| Formula | Symmetry | System | Method | Remark | Result |
|---|---|---|---|---|---|
| parallel bilayer of CdI2-type CaCl2 on InSe in AbbA CaB stacking | - | sites lettered from the bottom, anions in capitals, strained to a common lattice | r2SCAN+rVV10 | not checked against measurements | valence-band maximum (VBM) energy referenced to the upper vacuum level, at a fraction 0.22 of the path from Γ to K -6.170 eV; projected weight of the highest-energy valence band state on layer 1 from the bottom 97 %; projected weight of the highest-energy valence band state on layer 2 from the bottom 3 %; CBM energy at the Γ point referenced to the top-surface vacuum level -4.211 eV; projected weight of the lowest-energy conduction band state on layer 1 from the bottom 98 %; projected weight of the lowest-energy conduction band state on layer 2 from the bottom 2 % |
| Ga + Cs system (two neutral atoms in free space) | - | lowest electronic state found, the interaction energy over the bare nuclei's repulsion | scalar-relativistic r2SCAN | not checked against measurements | φ(r = 0.3 Å) 0.123; φ(r = 0.35 Å) 0.0970; φ(r = 0.4 Å) 0.0777; φ(r = 0.45 Å) 0.0614; φ(r = 0.5 Å) 0.0492; φ(r = 0.6 Å) 0.0331 |
| monoclinic HfO2 | P21/c | F on O's site next to a vacancy of O, charge 0, spin 1/2, on the O site with 4 Hf at a mean 2.20 Å and the O site with 3 Hf at a mean 2.08 Å, about C1 symmetry, nucleus: Hf with 6 O at 2.03 to 2.28 Å, 3.28 Å from the atom with the most spin | DD-PBE0 on HSE06 geometries | hardly checked against measurements for such a metal; the orbital term is left out, and may be large; the isotropic part lacks core polarization | ¹⁷⁷Hf isotropic hyperfine parameter a_iso -3.46 MHz; axial hyperfine constant b of hafnium-177 with A∥ = a + 2b -2.80 MHz |
| polar Pca2₁ phase of Hf₀.₅Zr₀.₅O₂ with 6.25 cat.% Y and compensating vacancies on 1.56% of O sites | - | stress-free, one quasi-random Hf15Zr15Y2O63 cell, lowest unconstrained path found for polarization reversal in 32 formula units | GGA-PBEsol | not checked against measurements | energy barrier for polarization reversal 38.3 meV per formula unit |